Computed values

1. ordered In0.5Ga0.5Se (space group #186), sheet, layer count 4: LDA+SOC (remark: doubtful) conduction band minimum below the vacuum level 5.4 eV
2. ZrTiSe4 (space group P2/m), sheet, 3 layers: vdW-DF-C09 electronic DOS g(E_F) 0.143 states/eV per atom
3. AlGa2P3 (space group #44), (1 0 0) surface, 11.7 Å thick: DFT-PBE conduction band minimum below the vacuum level 4.2 eV
4. Si7C (space group #215): MEAM (force field) G_VRH 65.88 GPa, polycrystalline Young's modulus (Hill) 164.4 GPa, enthalpy of mixing ΔH_mix with respect to pure Fd-3m silicon and Fd-3m carbon 136.7 meV/atom, isotropic Poisson ratio (VRH) 0.247, H_V (empirical estimate) 9.948 GPa, polycrystalline longitudinal sound velocity 8.932 km/s
5. nickel, (1 1 1) surface, 6.1 Å thick: LDA (VWN) (remark: doubtful) net magnetic moment μ 0.6 Bohr magnetons per atom
6. BeNaAs (space group #194), (11-20) surface, 7.6 Å thick: SCAN conduction band minimum below the vacuum level 2.7 eV
7. yttrium sesquioxide (space group #167), (0001) surface, 5.1 Å thick: PW91 conduction band minimum below the vacuum level 1.5 eV [expt.: Y2O3 (Ia-3): electron affinity 1.84 eV]
8. ordered Ge0.5SiSn0.5C (space group #119): DFT-PBEsol atomic volume 15 A^3/atom
9. iridium(IV) oxide (space group #136), (0 0 1) surface, 7.9 Å thick: DFT-PBEsol specific surface energy 2.8 J m⁻²
10. ordered Cd0.75Zn0.25Te0.25S0.25Se0.5 (space group #8): DFT-PBEsol conduction-band effective mass 0.06 m0
11. Ga2PAs (space group P3m1), neutral As vacancy, 36-atom cell, from the pure elements: DFT-PBEsol formation energy E_f 2.7 eV
12. Sn4Pd (space group #68), (0 0 1) surface, 6.4 Å thick: DFT-PBEsol mean density of states in a window of roughly ±0.2 eV centred on E_F 0.479 states/eV per atom